Simulation summary

HISS predicts that TiN (space group P-62m) (on the lattice of TiO) has a density of states N(E) averaged over approximately EF ± 0.2 eV of 0.257 states/eV per atom.